Crystal; Case; Method; Remark; Result
N on O's site in amorphous In-Ga-Zn oxide (In:Ga:Zn = 5:1:6); at an O site originally bonded to Ga at 1.82 Å, In at 2.15 Å, In at 2.16 Å; HSE06 hybrid DFT; "a learned potential made the glass; not checked against measurements, and a related check on crystals missed; the RPA puts such levels lower in energy; one site in one model; may include the glass's own relaxation"; charge-state transition level (+1/-1) under the CBM 0.16 eV
transition state for diffusion of H into the stepped Ir(211) surface; H coverage 1.4 atoms/nm², between the most stable subsurface sites at depths of up to 2.15 Å and 2.15–4.3 Å; rev-vdW-DF2; -; "vertical position of H above the clean surface's outermost atoms -2.63 Å; H–Ir NN distance 1.72 Å; partial charge on H from Bader analysis -0.09 e"
amorphous indium gallium zinc oxide with an atomic ratio of In:Ga:Zn = 1:3:2; "O atom (neighbours Ga at 1.86 Å (which has 4 O), Ga at 1.88 Å (4 O), Zn at 1.95 Å (4 O); 2.41 Å from the defect) at an O vacancy holding one H (charge +1; as H on metal; the missing O was bonded to 2 In, 1 Ga and 1 Zn; nearest metals In at 2.1 Å, In at 2.2 Å, Ga at 2.2 Å, Zn at 2.6 Å and Zn at 3.6 Å)"; LAK ΔSCF on r2SCAN geometries; "not checked against measurements; a learned potential made the glass; without the cell's charged background, about 0.2 eV higher per unit of positive charge"; O 1s BE shift vs. mean O BE of the defect-free film 0.43 eV
Si–Pt pair (neutral atoms, isolated); head-on impact, CM-frame energies, lowest electronic state obtained; scalar-relativistic r2SCAN; "not checked against measurements; lacks spin-orbit coupling, which matters here"; "distance of closest approach r0 at E = 1 eV 1.590 Å; distance of closest approach r0 at E = 3 eV 1.545 Å; distance of closest approach r0 at E = 10 eV 1.436 Å; distance of closest approach r0 at E = 30 eV 1.270 Å; distance of closest approach r0 at E = 100 eV 1.037 Å; distance of closest approach r0 at E = 300 eV 0.809 Å"